Calculated properties

| Formula | Space group | Case | Theory | Remark | Result |
|---|---|---|---|---|---|
| RuCp2 adsorbed on bare amorphous Al2O3 | - | coverage 0.90 per nm², intact | rev-vdW-DF2//r²SCAN+rVV10 | not checked against measurements; one small patch, and a learned potential made the glass; a bond of the surface opens | adsorption energy (negative if bound) -1.15 eV |
| Al₃InAs₄ | #215 | I dopant on an As site (I_As), an ordered alloy, with the pure elements as reservoirs | HSE06 hybrid DFT | not checked against measurements | formation energy with Fermi level in mid gap 1.86 eV; most stable charge with Fermi level in mid gap 2 e; formation energy with Fermi level at valence band top (charge +2) -0.29 eV; formation energy with Fermi level at valence band top (charge 0) 3.08 eV |
| HCN surface species on a NiAl(100) slab with aluminum termination | - | - | rev-vdW-DF2 | this method missed its lab check on binding energies | harmonic free energy of adsorption at 10 Pa (200 °C) -1.19 eV; harmonic free energy of adsorption at 10 Pa (300 °C) -0.93 eV; harmonic free energy of adsorption at 10 Pa (400 °C) -0.67 eV |
| the reaction Ni(CO)4* → Ni(CO)3* + CO* on Si-terminated NiSi2(111) precovered with 15.6 Ni per nm² | - | 1.15 nm² cell | rev-vdW-DF2 | this method missed its lab check on clean surfaces' barriers; an adsorbed state may be short-lived; it may split as it lands; the saddle is mainly another motion than the bond's breaking | activation barrier from the adsorbed reactant 0.10 eV |
| OsSi | #221 | freestanding nanowire (growth direction [100], diameter 1.15 nm), 24 atoms per repeat, as Os12Si12 | r2SCAN meta-GGA | this method missed its lab check on elements' work functions; magnetic here, unlike the bulk, perhaps spuriously | work function 4.84 eV |
| bare (0001) β-Si₃N₄ | - | O atom (in C5HF6O2; bonded to C, and to Si of the surface; one of 2 alike) of reacted hexafluoroacetylacetone (enol) (split into C5HF6O2 (on N and Si) and H (on N)), coverage 0.67 per nm² | HSE06 ΔSCF on r²SCAN+rVV10 geometries | not checked against measurements; the surface is metastable, as it has a lower form; other products may be lower | core-level O 1s binding-energy shift (relative to O bonded to C in gaseous Hhfac) -1.26 eV |
| Ti_2 adsorbed on pristine rutile TiO₂(110) | - | lowest flat-lying form | r²SCAN+rVV10 | depends on the slab's thickness | shortest Ti-Ti distance within the cluster 3.54 Å; shortest distance to a surface O atom 1.89 Å; net Bader charge on the cluster 2.78 e; net Hirshfeld spin moment on the cluster 2.0 μB; adhesion energy against the free cluster frozen in this shape (positive if bound) 9.23 eV |
| AlCp adsorbed on Al/Cu-terminated θ-CuAl2(101) | - | - | rev-vdW-DF2 | - | shortest bond from adsorbate Al to surface Cu 2.53 Å; shortest bond from adsorbate Al to surface Al 2.86 Å; longest Al-C bond length within the adsorbate 2.34 Å; longest C-C bond length within the adsorbate 1.43 Å |
| OH-terminated β-Ga₂O₃(010) with 5.8 terminal OH/nm² plus 5.8 bridging OH/nm² | - | reaction O-GaMe2* + O → O-GaOMe* + Me (ligand's substitution by a radical; following O-H* + GaMe3 → O-GaMe2* + CH4; the grafted Ga is bonded to one O and one OH of the surface), 1.37 nm² cell | r²SCAN+rVV10 | - | Bader charge of the reacting Ga atom at the transition state 1.60 e; Bader charge of the reacting C atom at the transition state -0.33 e; Bader charge of the reacting O atom at the transition state -0.33 e |
| CoSi₂ | #225 | V impurity, rich limits set by the pure elements or spontaneous vacancies, ignoring other compounds | optB86b-vdW on r²SCAN geometries | not checked against measurements | equilibrium activation energy of diffusion as an interstitial, from its most stable site (Co-rich) 3.20 eV; equilibrium activation energy of diffusion as an interstitial, from its most stable site (Si-rich) 3.20 eV |
| bare Ta(110) substrate | - | ordered monolayer of the thiol C11H24S (R-SH → RS* + ½ H2, R = undecyl), 5.21 molecules per nm², 2 per cell | rev-vdW-DF2 | this kind of calculation missed its lab check; such tilts were far too large | mean tilt of the tails from the surface normal 28.5 degrees |
| NO on (2×1) Si₀.₅Ge₀.₅(100) with the dimer dangling bonds saturated by chlorine, one Cl per dimer atom | - | coverage 0.82 per nm², intact | r²SCAN+rVV10 | the gap nearly closes, so it's sensitive to the cell and method; one random arrangement of the alloy; at best metastable, as a reacted form is lower in r2SCAN+rVV10 | net Bader charge on the adsorbate 0.00 e; vacuum level shift on adsorption -0.08 eV; magnitude of the adsorbate's Hirshfeld spin moment 0.94 μB |
| In-Ga-O in the amorphous phase (In:Ga at. ratio 1:5) | - | Ga atom (bonded to 4 O; to 5 O without the defect; 2.20 Å from the defect) at an O vacancy holding one H (charge +1; as H on metal; the missing O was bonded to 4 Ga; nearest metals Ga at 1.9 Å, Ga at 2.2 Å, Ga at 2.3 Å, Ga at 2.5 Å and Ga at 3.3 Å) | HSE06 on r²SCAN geometries | such values missed their lab check; a learned potential made the glass | quadrupole coupling C_Q of ⁷¹Ga 16.7 MHz |
| one Cl atom on free-standing monolayer 1H-WSe2 with one Se vacancy in the upper face | - | where it lands from below | rev-vdW-DF2 on r²SCAN+rVV10 geometries | - | net spin moment 1 μB |
| gaseous SbCl3(PH3) | - | name: trichloro(phosphine)antimony | binary-encounter-Bethe (BEB) theory on G0W0 levels//ωB97X-D3(BJ) | not checked against measurements | total electron-impact ionization cross section at 70 eV 20.1 Å²; total electron-impact ionization cross section at 100 eV 18.8 Å²; total electron-impact ionization cross section at 200 eV 14.0 Å²; total electron-impact ionization cross section at 500 eV 7.84 Å²; total electron-impact ionization cross section at 1000 eV 4.65 Å² |
| 4H-SiC | #186 | pair made of a Mg dopant on a Si site and an O dopant on a C site (Mg_Si–O_C), in its lowest form at each charge | r2SCAN meta-GGA | not checked against measurements | lowest principal value of the elastic dipole (positive if it expands the crystal) (charge -1, Fermi level at the valence band top) 5.3 eV; middle principal value of the elastic dipole (positive if it expands the crystal) (charge -1, Fermi level at the valence band top) 7.9 eV; highest principal value of the elastic dipole (positive if it expands the crystal) (charge -1, Fermi level at the valence band top) 17.3 eV |